First-principles data

- PbBaI, neutral Pb-site vacancy in a sheet, supercell of 24 atoms: HSE06 (remark: doubtful) net spin magnetic moment per cell 2 μB
- HfLa2SrO6 (R3), neutral La-site vacancy (site 1 of 2), supercell of 40 atoms: PBEsol net spin magnetic moment per cell 3 μB, largest local magnetic moment (spin contribution) 0.470 μB